At the r²SCAN+rVV10//rev-vdW-DF2 level, HCOOH adsorbed on Ru(0001) with a precoverage of 4.9 C2H5 nm⁻² (1.02 nm² of surface per periodic cell) (remark: the same calculation in rev-vdW-DF2 missed its lab check on clean surfaces; the layer has a lower arrangement that the search missed; the search may have missed a lower arrangement of the layer) shows an adsorption energy (negative if bound) of -0.89 eV and a change in adsorption energy from the clean surface (positive if weaker) of 0.13 eV. According to optB88-vdW//rev-vdW-DF2, Rh(CH2CHCH2)(CO)2 adsorbed on Rh(211) with a precoverage of 1.9 CH2CHCH2 nm⁻² (1.07 nm² of surface per periodic cell) (remark: the same calculation in rev-vdW-DF2 missed its lab check on clean surfaces; the layer rearranges into a higher form than its reference, and a lower one may exist) has an adsorption energy (negative if bound) of -3.51 eV and a change in adsorption energy from the clean surface (positive if weaker) of 0.66 eV. According to rev-vdW-DF2, Co(CO)4 adsorbed on the Si-terminated CoSi2(111) surface pre-covered by 5.4 Co nm⁻² (1.12 nm² of surface per periodic cell) (remark: this method missed its lab check on clean surfaces; an adsorbed state may be short-lived; it may split as it lands) has an adsorption energy (negative if bound) of -3.34 eV and a change in adsorption energy from the clean surface (positive if weaker) of -1.45 eV. At the optB88-vdW//rev-vdW-DF2 level, SiH2I2 coadsorbed with a pre-existing acetylacetonate adlayer (2.6 acac per nm²) on a Co/Si-terminated CoSi(100) slab (1.56 nm² cell, acac: acetylacetonate) (remark: the same calculation in rev-vdW-DF2 missed its lab check on clean surfaces; it may split as it lands) shows an adsorption energy (negative if bound) of -1.28 eV. At the HSE06-D3//r²SCAN+rVV10 level, MoO2Cl2 on GaN(0001) where there are three Cl to every four outermost Ga atoms (intact molecule, surface coverage 0.95 nm^-2) (remark: not checked against measurements; distant slab atoms move, so it may depend on the cell's size; the slab has an unscreened polarization field) shows an adsorption energy (negative if bound) of -0.85 eV. According to r²SCAN+rVV10, pyridine adsorbed on bare α-Al2O3(1-102) (intact molecule, surface coverage 0.82 nm^-2) has an adsorption energy (negative if bound) of -1.81 eV. According to ωB97M-V//r²SCAN+rVV10, AlMe2(OiPr) adsorbed on fluorinated bixbyite In2O3(111), with 3.4 bridging F per nm² (intact molecule, surface coverage 0.56 nm^-2) (remark: not checked against measurements; counts from the monomer, though the vapour can be largely dimers; at best metastable, as a reacted form is lower in r2SCAN+rVV10) has an adsorption energy (negative if bound) of -2.97 eV. According to ωB97M-V//r²SCAN+rVV10, Ru(EtCp)2 adsorbed on hydroxylated monoclinic HfO2(-111), with 2.3 terminal OH, 2.3 bridging OH and 2.3 H2O per nm² (intact molecule, surface coverage 0.76 nm^-2) (remark: not checked against measurements) has an adsorption energy (negative if bound) of -1.00 eV. At the HSE06-D3//r²SCAN+rVV10 level, SiHCl3 on hydroxylated w-ZnO(0001) with 5.6 bridge-bonded OH per nm² (intact molecule, surface coverage 0.92 nm^-2) (remark: not checked against measurements; the slab has an unscreened polarization field; at best metastable, as a reacted form is lower in r2SCAN+rVV10; a bond of the surface opens) shows an adsorption energy (negative if bound) of -1.96 eV. According to RPBE//rev-vdW-DF2, Al(CH3)2Cl adsorbed on Al/Ni-terminated NiAl(110) precovered with 2.4 acac per nm² (1.64 nm² cell, acac: acetylacetonate) (remark: the same calculation in rev-vdW-DF2 missed its lab check on clean surfaces) has an adsorption energy (negative if bound) of 0.58 eV. According to RPBE//rev-vdW-DF2, CH3 adsorbed on Mo(321) precovered with 1.2 PhEt per nm² (1.67 nm² cell, PhEt: ethylbenzene) (remark: the same calculation in rev-vdW-DF2 missed its lab check on clean surfaces) has an adsorption energy (negative if bound) of -2.31 eV. According to r²SCAN+rVV10, Ru(EtCp)2 adsorbed on bare In0.5Ga0.5As(110) (intact molecule, surface coverage 0.51 nm^-2) (remark: this method missed its lab check; the alloy is an ordered stand-in) has an adsorption energy (negative if bound) of -1.01 eV. According to RPBE-D3//r²SCAN+rVV10, WCl5 on the clean, siloxane-closed (0001) surface of α-quartz SiO2 (intact molecule, surface coverage 0.70 nm^-2) (remark: not checked against measurements) has an adsorption energy (negative if bound) of -0.49 eV. According to optB88-vdW//rev-vdW-DF2, Al(dmap)I2 adsorbed on Al/Cu-terminated η2-CuAl(001) (axes b < c < a) (dmap: 1-dimethylamino-2-propoxide) (remark: the same calculation in rev-vdW-DF2 missed its lab check; some starts fell apart, so it may be short-lived) has an adsorption energy (negative if bound) of -2.56 eV and a formation energy (against Al(s), CH4(g), H2O(g), NH3(g), HI(g) and H2(g)) of -2.12 eV. According to r²SCAN+rVV10//rev-vdW-DF2, Si3H8 adsorbed on Ru/Si-terminated CsCl-type RuSi(110) precovered with 3.1 PF3 per nm² (0.97 nm² of surface per periodic cell) (remark: the same calculation in rev-vdW-DF2 missed its lab check on clean surfaces; an adsorbate has partly split; it may split as it lands) has an adsorption energy (negative if bound) of -2.61 eV and a change in adsorption energy from the clean surface (positive if weaker) of 1.62 eV. According to rev-vdW-DF2, Ti(OiPr)4 adsorbed on bare Al(111) (intact molecule, surface coverage 0.69 nm^-2) (remark: the same calculation in r2SCAN+rVV10 missed its lab check) has an adsorption energy (negative if bound) of -1.76 eV. According to RPBE//rev-vdW-DF2, CH3NCH2* on Si-terminated Mo3Si(110) precovered with 17.7 Si*/nm² (1.35 nm² of surface per periodic cell) (remark: the same calculation in rev-vdW-DF2 missed its lab check on clean surfaces; the search may have missed a lower arrangement of the layer) has an adsorption energy (negative if bound) of -1.27 eV and a change in adsorption energy from the clean surface (positive if weaker) of -0.58 eV. According to rev-vdW-DF2//r²SCAN+rVV10, RuCp2 adsorbed on bare tetragonal SrTiO3(001), TiO2-ended (intact molecule, surface coverage 0.83 nm^-2) (remark: not checked against measurements; the real surface's reconstruction is left out) has an adsorption energy (negative if bound) of -0.72 eV. According to RPBE//rev-vdW-DF2, adsorbed I atom on the Si-terminated (011) surface of PtSi (cell axes b < a < c) carrying 5.1 preadsorbed F per nm² (1.58 nm² of surface per periodic cell) (remark: the same calculation in rev-vdW-DF2 missed its lab check on clean surfaces) has an adsorption energy (negative if bound) of -0.96 eV and a change in adsorption energy from the clean surface (positive if weaker) of 1.35 eV. According to rev-vdW-DF2//r²SCAN+rVV10, MoCl5 adsorbed on fluorinated β-Ga2O3(010) with 2.9 terminal and 8.7 bridging F per nm² (intact molecule, surface coverage 0.73 nm^-2) (remark: not checked against measurements; the surface is metastable, as it has a lower form; at best metastable, as a reacted form is lower in r2SCAN+rVV10) has an adsorption energy (negative if bound) of -1.51 eV. At the r²SCAN+rVV10 level, adsorption of CO on GaAs(100)-(2×2) with As–As dimers, each bonded to one H (intact molecule, surface coverage 0.78 nm^-2) (remark: not checked against measurements) shows an adsorption energy (negative if bound) of -0.19 eV. At the rev-vdW-DF2 level, aniline adsorbed on bare Ni(100) (coverage 1.04 per nm², intact) (remark: the same calculation in r2SCAN+rVV10 missed its lab check) shows an adsorption energy (negative if bound) of -2.82 eV. According to RPBE//rev-vdW-DF2, SiH3N(CH3)2(ads) on (Ni,Si)-terminated NiSi(111) with N(CH3)2(ads) already present at 3.5 nm⁻² (1.16 nm² of surface per periodic cell) (remark: the same calculation in rev-vdW-DF2 missed its lab check on clean surfaces; an adsorbed state may be short-lived) has an adsorption energy (negative if bound) of 0.47 eV. At the RPBE//rev-vdW-DF2 level, AlCl3 on Al/Sc-terminated Al3Sc(111) with 5.2 preadsorbed I atoms/nm² (1.16 nm² of surface per periodic cell) (remark: the same calculation in rev-vdW-DF2 missed its lab check on clean surfaces) shows an adsorption energy (negative if bound) of -0.15 eV. According to optB88-vdW//rev-vdW-DF2, CH3C(CH2)CH3 adsorbed on the Al/Ru termination of RuAl(110) (remark: the same calculation in rev-vdW-DF2 missed its lab check) has an adsorption energy (negative if bound) of -1.20 eV and a formation energy (against CH4(g) and H2(g)) of 2.07 eV. According to RPBE-D3//r²SCAN+rVV10, EtOH adsorbed on bare Si(111), with adatoms and rest atoms (2×2) (coverage 0.65 per nm², intact) (remark: the same calculation in r2SCAN+rVV10 missed its lab check) has an adsorption energy (negative if bound) of -0.40 eV. At the rev-vdW-DF2//r²SCAN+rVV10 level, atomic N adsorbed on a free monolayer of MoSe2 (coverage 0.66 per nm²) (remark: not checked against measurements; at best metastable, as a reacted form is lower in r2SCAN+rVV10) shows an adsorption energy (negative if bound) of -2.42 eV and an adsorption energy (against half a free N2 molecule) of 2.74 eV. At the RPBE-D3//r²SCAN+rVV10 level, aniline adsorbed on AlN(0001), with three F for every four top Al atoms (intact molecule, surface coverage 1.00 nm^-2) (remark: not checked against measurements; the slab has an unscreened polarization field; a bond of the surface opens) shows an adsorption energy (negative if bound) of -3.21 eV. At the HSE06-D3//r²SCAN+rVV10 level, aniline adsorbed on fluorinated hexagonal La2O3(0001), with 15.0 F per nm² (intact molecule, surface coverage 0.83 nm^-2) (remark: not checked against measurements; one of several forms of this termination; the surface is metastable, as it has a lower form) shows an adsorption energy (negative if bound) of -1.35 eV. According to RPBE//rev-vdW-DF2, SiH2I2 adsorbed on Si-terminated NbSi2(10-12) precovered with 3.9 N(CH3)2 per nm² (1.53 nm² cell) (remark: the same calculation in rev-vdW-DF2 missed its lab check on clean surfaces; an adsorbed state may be short-lived; it may split as it lands) has an adsorption energy (negative if bound) of 0.41 eV. At the RPBE//rev-vdW-DF2 level, adsorbed CO2 on the Al-terminated ZrAl3(110) slab in the D0₂₃ structure (remark: the same calculation in rev-vdW-DF2 missed its lab check) shows an adsorption energy (negative if bound) of -0.24 eV and a formation energy (against H2O(g), CH4(g) and H2(g)) of 1.78 eV. According to optB88-vdW//rev-vdW-DF2, SiH3Cl* on CH3-precovered Si-terminated t-WSi2(112) (4.8 CH3 per nm²) (1.24 nm² of surface per periodic cell) (remark: the same calculation in rev-vdW-DF2 missed its lab check on clean surfaces) has an adsorption energy (negative if bound) of -0.31 eV and a change in adsorption energy from the clean surface (positive if weaker) of 0.08 eV.